Formula & Space group & Method & Remark & Formation energy [eV per atom] \\
\hline
Rb3GaP2 & C2/c & PBE+D3(BJ) & doubtful: it includes the strain energy of another functional's geometry & -0.36 \\
ordered ReS1.5Se0.5 & Cm & DFT-LDA & - & -0.46 \\
ordered Zr0.5Ti0.5GeSi & F222 & DFT-LDA & doubtful: it includes the strain energy of another functional's geometry & -0.59 \\
Fe2Si5 & P4/mmm & PBE+D2 & doubtful: it includes the strain energy of another functional's geometry & -0.28 \\